Calculated properties

| Compound | Space group | Case | Method | Remark | Result | measured |
|---|---|---|---|---|---|---|
| MnCu4In | F-43m | - | HSE06 | - | lowest q = 0 optical phonon frequency ν_opt (minus sign if imaginary) 81.11 cm⁻¹ | - |
| HfTaGe | Fmmm, #69 | - | MACE-MPA-0 (machine-learned potential) | without LO-TO splitting | ω_max(Γ) 195 cm⁻¹ | - |
| Au2HgPbTe4 | I-42m, #121 | with the lattice vectors of Au2HgGeTe4 | PBEsol | without LO-TO splitting | ω_max(Γ) 166 cm⁻¹ | - |
| MgZrZn | P4/nmm, #129 | (001)-plane biaxial strain: +3.6%, cell clamped out of plane | SCAN | - | DOS within ~0.2 eV of EF 0.672 states/eV per atom | - |
| Ga3AlPAs3 | P3m1 | - | r2SCAN | - | lowest q = 0 optical phonon frequency ν_opt (minus sign if imaginary) 53.06 cm⁻¹ | - |
| InGaZnO4 | R3m, #160 | biaxial ε∥ = +1%, (10-10) plane | PBEsol | - | computed bandgap energy 1.1 eV | unstrained InGaZnO4 (phase not stated): band gap 3.4 eV |
| Rh3Sn | P63/mmc, #194 | - | r2SCAN | - | DOS within ~0.2 eV of EF 0.795 states/eV per atom | - |
| TaCo2B4 | Immm, #71 | - | WC | - | DOS within ~0.2 eV of EF 0.280 states/eV per atom | - |
| Li2ScBS4 | I-4 | - | optB86b-vdW | - | atomic volume 19 Å3/atom | - |
| TiPt5P | P4/mmm, #123 | - | HSE06 | - | formation energy from the elements -0.8 eV per atom | - |
| NaHS | C2, #5 | - | PET-OMAD-S (machine-learned potential) | - | formation energy from the elements -0.7 eV per atom | NaHS (R-3m): formation enthalpy -237.23 kJ/mol (298 K) |
| LiNO3 | R32, #155 | - | LDA | - | atomic volume 9 Å3/atom | - |
| MgScTa | P3m1, #156 | - | RPA@r²SCAN | - | formation energy from the elements 0.2 eV per atom | - |
| Sr2CaGaN3 | P4/mmm | +1.8% shear strain between [110] and [001] | SOGGA | - | strain energy per atom 0.590 meV per atom; shear stress σs 0.589 GPa | - |
| V3NbC2N2 | Pmm2, #25 | - | PET-OMat-S (machine-learned potential) | - | lowest q = 0 optical phonon frequency ν_opt (minus sign if imaginary) 146.8 cm⁻¹ | - |
| BaSr3Zn4O8 | Pm, #6 | - | PBEsol | - | bulk modulus K 102 GPa | - |
| Ti3V3MoW2Co3 | Imm2, #44 | - | rev-vdW-DF2 | - | DOS within ~0.4 eV of EF 0.818 states/eV per atom | - |
| SiBr2Cl | C2/m | - | HSE06+D3 | - | atomic volume 35 Å3/atom | - |
| K4Au4Se2TeS | Imm2, #44 | - | HSE06 | - | calculated density 5.401 g cm⁻³; avg. NN distance rNN 2.722 Å; cell parameter a 6.634 Å; b-axis length 14.51 Å; length of lattice vector c 8.061 Å; avg. 1NN shell distance (K site) 3.728 Å | - |
| AgCuGa2Te2S2 | C2 | - | PBEsol | - | bulk modulus K 63 GPa | - |
| AlSc2Ga2N5 | R-3m, #166 | - | PBEsol | - | Debye temperature (elastic) 758.8 K | - |
| GaAlNP | P3m1, #156 | +3% uniaxial deformation along [0001] | r2SCAN | - | mean transverse normal strain -0.666 % | - |
| RhNi3 | I4/mmm, #139 | - | RPA@PBEsol | doubtful: it includes the strain energy of another functional's geometry | formation energy from the elements 0.0 eV per atom | - |
| ScGeSb | P4/nmm, #129 | - | HSE06 | - | DOS within ~0.2 eV of EF 0.492 states/eV per atom; Voigt–Reuss–Hill shear modulus 58.95 GPa; isotropic Young's modulus in the Voigt–Reuss–Hill (VRH) scheme 143.1 GPa; single-crystal elastic constant C11 157.9 GPa; single-crystal elastic constant C12 48.20 GPa; single-crystal elastic constant C13 45.89 GPa | - |